DFT results

Compound & Symmetry & System & Theory & Remark & Result \\
\hline
RbSc2Cl7 & Cmmm & +3% biaxial strain in the (001) plane & TASK & - & theoretical band gap 3.38 eV \\
intermetallic AgCu$_2$Pt & Ama2, #40 & - & PET-MAD-S 1.6 (machine-learned potential) & - & lowest optical phonon at the zone centre (negative if imaginary) 55.00 cm⁻¹ \\
CuAg & I41/amd & - & hybrid DFT (HSE06) & - & volume 15.0 Å³ per atom \\
Ca3InO & Pm-3m & - & LAK & - & volume 23.7 Å³ per atom \\
ordered In$_{0.5}$Sc$_{0.5}$N & I$\bar{4}$2d, #122 & - & MS1 & - & electron effective mass 0.44 electron masses \\
Cd$_2$PbSe$_2$S$_2$ & Fmm2, #42 & - & DFT (PBEsol) & - & elastic Debye temperature 161.8 K \\
Zr$_2$N$_2$O & C2/m, #12 & - & MACE-MPA-0 (machine-learned potential) & - & formation energy -2.08 eV per atom \\
intermetallic TiCu$_2$Al & Fm$\bar{3}$m, #225 & -1.5% uniaxial strain parallel to [110] & DFT (PBEsol) & without LO-TO splitting & highest zone-center phonon 307 cm⁻¹ \\